{"compound": "Ca16Sn15SiO48", "space_group": "P-1", "method": "r²SCANh", "calculated band gap [eV]": 3.97}
{"compound": "ZnInGaO4", "space_group": "R3m", "system": "(11-20) surface", "method": "r²SCAN+rVV10", "semilocal electron affinity [eV]": 4.36, "semilocal ionisation energy [eV]": 6.11}
{"compound": "KTi2As2O", "space_group": "P4/mmm", "system": "no spin", "method": "r²SCAN", "density [g/cm³]": 4.15, "cohesive energy [eV/atom]": 4.67, "states at Fermi level [per eV per atom]": 0.735}
{"compound": "Mg2CdO3(10-12)", "space_group": "P-3m1", "method": "the study of adsorption in HSE06 (starting from r²SCAN's structures)", "adsorption energy of OH by HSE06 [eV]": 2.01}